First-principles data

crystal & symmetry & system & theory & remark & defect formation energy [eV] \\
\hline
La2PbI2 & P-3m1 & neutral I vacancy, 35-atom cell, from the pure elements & MS1 & doubtful: it includes the strain energy of another functional's geometry & 2.9 \\
tetragonal MnFeSi2 & P4/mmm & Vac_Fe⁰, 32-atom supercell, referenced to the pure elements & DFT-r2SCAN & doubtful: the cells may be in different spin or electronic states, so their differences needn't come from the stated change & 1.1 \\
monoclinic Ga5AlN2P4 & Cm & Vac_N⁰ (site 1 of 2), 36-atom supercell, referenced to the pure elements & DFT-HSE06 & doubtful: it includes the strain energy of another functional's geometry & 2.2 \\
cubic Mn4C & Pm-3m & Vac_Mn⁰ (12-fold site), 40-atom cell, C-rich growth conditions & DFT-PBEsol & doubtful: a reported test of magnetic order or of stability may not show what is said of it & 2.4 \\
monoclinic HfZrSn2S8 & C2/m & Zr_Sn⁰, 24-atom supercell, referenced to the pure elements & PET-OMAD-S (machine-learned potential) & - & -3.6 \\
hexagonal Hf6RhSn2 & P-62m & Hf_Sn⁰, 27-atom supercell, referenced to the pure elements & DFT-r2SCAN & - & 1.5 \\
cubic CoCuAl2 & Fm-3m & Vac_Co⁰, 32-atom supercell, referenced to the pure elements & PET-OMat-S (machine-learned potential) & - & 0.8 \\
trigonal In5AlAs6 & P31m & Vac_As⁰ (site 1 of 3), 36-atom supercell, referenced to the pure elements & MS-PBEl & doubtful: it includes the strain energy of another functional's geometry & 2.7 \\
Mg4Rh2AuCu & R-3m & neutral Mg vacancy (14-fold site), 32-atom cell, from the pure elements & MACE-MPA-0 (machine-learned potential) & - & 2.4 \\
KNiAu3C6N6 & P312 & neutral H interstitial, 34-atom cell, from the pure elements & vdW-DF2 & doubtful: it includes the strain energy of another functional's geometry & 1.1 \\
ThCr2Si2-type LaCo2Si2 & I4/mmm & Si_Co⁰, 25-atom supercell, referenced to the pure elements & MACE-MPA-0 (machine-learned potential) & - & 0.9 \\
Rb2Pt3S4 & Fmmm & neutral H interstitial, 36-atom cell, from the pure elements & MACE-MPA-0 (machine-learned potential) & doubtful: it relaxed to a cell whose proportions differ from the given one's by over 8% & 0.5 \\
monoclinic MgZn7O8 & C2 & Vac_Zn⁰ (site 4 of 4), 32-atom supercell, referenced to the pure elements & DFT-r2SCAN & - & 6.2 \\
rhombohedral Cd6HgSe7 & R3m & Vac_Se⁰ (site 1 of 7), 42-atom supercell, referenced to the pure elements & DFT-HSE06 & doubtful: it includes the strain energy of another functional's geometry & 3.1 \\
zinc-blende titanium monocarbide & F-43m & Cu_i⁰, 54-atom cell, Ti-rich growth conditions & DFT-PBEsol & doubtful & -0.8 \\
hexagonal BaCa3Se4 & P63/mmc & Vac_Se⁰ (next to 3 Ba and 3 Ca), 48-atom supercell, referenced to the pure elements & DFT-PBEsol & - & 4.5 \\
hexagonal Nb2SSe3 & P-6m2 & S_Se⁰ (site 3 of 3), 36-atom supercell, referenced to the pure elements & HSE06+D3(BJ) & doubtful: it includes the strain energy of another functional's geometry & -0.4 \\
tetragonal Zr4Au3In & P4/mmm & Au_i⁰, 32-atom supercell, referenced to the pure elements & DFT (LDA) & doubtful: it includes the strain energy of another functional's geometry & 1.1 \\
tetragonal TiNi5Cu2 & I4/mmm & Vac_Cu⁰, 32-atom supercell, referenced to the pure elements & DFT (LDA) & doubtful: it includes the strain energy of another functional's geometry & 1.8 \\
Sr4GeS5 & I4 & neutral Ge vacancy, 40-atom cell, from the pure elements & DFT-PBEsol & - & 1.7 \\
rhombohedral In4NAs2Sb & R3m & Vac_In⁰ (next to 1 As and 3 Sb), 32-atom supercell, referenced to the pure elements & DFT-PBEsol & - & 0.9 \\
orthorhombic BaCoGa4 & Pmma & Ga_Co⁰, 24-atom supercell, referenced to the pure elements & DFT-r2SCAN & - & 0.5 \\
monoclinic Ba3CuIn & C2/m & Vac_Ba⁰ (4-fold site), 30-atom supercell, referenced to the pure elements & DFT-r2SCAN & doubtful: a reported test of magnetic order or of stability may not show what is said of it & 1.2 \\
rhombohedral RbInBiH & R3m & Vac_H⁰, 32-atom supercell, referenced to the pure elements & DFT-r2SCAN & - & 0.5 \\